Computed values

Within r2SCAN+SOC, a neutral lanthanum monovacancy (7-fold site) in La3InSn3 (space group P-1) (28 atoms per supercell, pure elements as reference) (remark: doubtful: it includes the strain energy of another functional's geometry) is found to have a defect formation energy of 2.95 eV.

Within TM, BaZrP2 (space group R-3m) (remark: doubtful: it includes the strain energy of another functional's geometry) is found to have a ΔHf of -1.19 eV atom⁻¹.

Within PBEsol, BaCuSbTe3 (space group P21/m) is found to have a Debye temperature from elastic wave velocities of 186.6 K.

Within PET-MAD-S 1.6 (machine-learned potential), BaMgPF (space group P4/nmm) is found to have an atomic volume of 22.1 Å3/atom.

Within r²SCAN, substitutional boron on the silicon site (site 8 of 9) in ordered Sn0.375Ge0.0625Si0.5625 (space group Cm) (substituted fraction x = 1/27) is found to have a cell parameter a of 7.127 Å, a unit-cell parameter b of 4.116 Å, a unit-cell parameter c of 27.40 Å, a mean distance between the dopant and its 4 nearest neighbours of 2.178 Å and an atomic volume change ΔΩ/Ω0 of -1.823 %.

UGa3 (space group Pm-3m) was studied in rMS-RPBEl, where its density of states N(E) averaged over approximately EF ± 0.4 eV equals 1.075 states/eV per atom and its max. atomic spin moment ms equals 2.138 μ_B. Measurements on UGa3 (Pm-3m) find an ordered moment of 0.72 μB (Cu3Au type, for U, 4.2 K, neutron diffraction).

A (100) film of K2NaScF6 (about 12 Å thick, with Cl for the outermost F) was studied in r²SCAN, where its ionization potential equals 7.79 eV.

Within r2SCAN+D3(BJ)-ATM+SOC, substitutional strontium on the niobium site in Nb2AlC MAX phase (substituted fraction x = 1/16) is found to have a density of states N(E) averaged over approximately EF ± 0.4 eV of 0.352 states/eV per atom.

Substitutional zinc on the indium site in BaInCrF6 (space group P3m1) (substituted fraction x = 1/6) was studied in PBEsol, where its M_tot per cell equals 19 μ_B and its max. atomic spin moment ms equals 2.488 μ_B.

Sr5Al6 (space group P-6m2) was studied in r2SCAN+SOC, where its density of states N(E) averaged over approximately EF ± 0.4 eV equals 0.569 states/eV per atom.

An ultrathin sheet of GeSiS3 (space group P2_1/c) (2 monolayers) was studied in rVV10, where its CBM depth below vacuum equals 3.88 eV.

Within HISS, the (10-10) surface plane of YPd2Sn (space group P6_3/mmc) (t_film = 11.8 Å) is found to have a work function φ of 3.53 eV.